Calculated properties

Compound; Space group; Case; Theory; Remark; Result
Li3Tl2Br5; C2/m; -; r²SCAN+SOC; -; calculated minimum direct band gap 3.530 eV
Y3CuGa2Al3; P31m; neutral yttrium on the aluminum site, 27-atom cell; PBEsol; -; N(E) within ~0.4 eV of EF 0.472 states/eV per atom
Hf2TaIr5; Pbam; -; r²SCAN; -; V/N 16.1 A^3/atom
MgLaZnIn2; I-4m2; neutral Zn vacancy, 25-atom cell, from the pure elements; r²SCAN+SOC; doubtful: it includes the strain energy of another functional's geometry; defect formation enthalpy ΔHf 1.46 eV
Cd2HgTe3; Cc; (010)-oriented surface, 13.8 Å film; optB88-vdW; -; valence band maximum below the vacuum level 5.25 eV
HfTaCN; R-3m; (11-20)-oriented surface, 7.9 Å film; HISS; -; work function 3.39 eV
Ba2RhPdGa; P4/nmm; rubidium at the barium position (10-fold site), 12.5% Rb; HSE06; -; N(E) within ~0.4 eV of EF 0.379 states/eV per atom
RbSrSb; P4/nmm; (101) surface, 9.3 Å film; r²SCAN; -; surface energy per unit area 0.32 J/m^2
Fe6Ga2Al; C2/m; (100)-oriented surface, 3.9 Å film; r²SCAN; doubtful: the cells may differ in a second way, such as a distortion that only some of them made, so their differences needn't come from the stated change; work function 3.90 eV
Ba3Pd2Ga2; Immm; (100)-oriented surface, 8.7 Å film; r²SCAN+SOC; doubtful: it includes the strain energy of another functional's geometry; surface energy per unit area 0.61 J/m^2
monoclinic double perovskite strontium cobalt tungstate; -; vanadium at the tungsten position, 1 in 4; r²SCAN; -; "unit cell dimension a 5.544 Å; cell parameter along the b axis 5.528 Å; c-axis length 9.651 Å; ⟨dNN⟩ (dopant site, 6-fold coordination) 1.896 Å; relative change in volume per atom -2.207 %"
SrSbO2Cl; P2_1/m; (010)-oriented surface, 12.5 Å film; HSE06; -; "mean nearest-neighbour (NN) spacing 2.253 Å; extent of the slab's atomic coordinates along the surface normal 10.87 Å; smallest interatomic separation 1.910 Å"
β-NaFeO2-type magnesium silicon nitride; -; yttrium at the magnesium position, 1 in 8; r²SCAN; doubtful: differences from other cells or methods may come from unequal k-meshes, smearings or other settings; highest spin magnetic moment among all atomic sites 0.233 Bohr magnetons
LiC2HO2; P-1; -; PBEsol; -; formation energy per atom -1.10 eV/atom
half-Heusler TiIrAs; F-43m; -; HSE06; doubtful: it includes the strain energy of another functional's geometry; formation energy per atom -1.09 eV/atom
dinickel boride (Ni2B); Fm-3m; neutral nickel on the boron site, 24-atom cell; MS-PBEl; -; N(E) within ~0.4 eV of EF 0.555 states/eV per atom
NbW4S5Se5; -; bismuth at the selenium position (site 1 of 5) in a sheet, 1 in 10; r²SCAN; -; "unit cell dimension a 3.270 Å; cell parameter along the b axis 28.21 Å; separation of the outermost nuclei along the surface normal 4.019 Å; ⟨dNN⟩ (dopant site, 3-fold coordination) 2.933 Å; relative change in area per atom -1.432 %"
RbKAuP; Ama2; sulfur at the phosphorus position, 1 in 8; r²SCAN; -; ΔE_sub -0.04 eV
CoP2O7; C2; nitrogen at the oxygen position (site 1 of 4), 1 in 21; r²SCAN; doubtful; calculated energy gap between occupied and unoccupied states 0.000 eV
Sc2ZrS3; P6_3/mmc; neutral missing zirconium atom, 36-atom cell; r²SCAN+SOC; -; N(E) within ~0.4 eV of EF 0.480 states/eV per atom
SrAu2SnS4; I222; (100)-oriented surface, 6.5 Å film; vdW-DF2; -; electron affinity (EA) 4.10 eV
Ta5VCN5; P3m1; neutral V vacancy, 48-atom cell; PBEsol; -; "N(E) within ~0.4 eV of EF 0.370 states/eV per atom; spin polarization around the Fermi energy 8.57 %; total magnetization of the cell 1.116 Bohr magnetons; highest spin magnetic moment among all atomic sites 0.318 Bohr magnetons"
TiPdNi4; F-43m; neutral Pd vacancy, 24-atom cell, from the pure elements; r²SCAN; -; defect formation enthalpy ΔHf 2.45 eV
YInV2O8; I-4m2; tantalum at the vanadium position (site 2 of 2), 1 in 6; HSE06; doubtful: it includes the strain energy of another functional's geometry; ΔE_sub -0.50 eV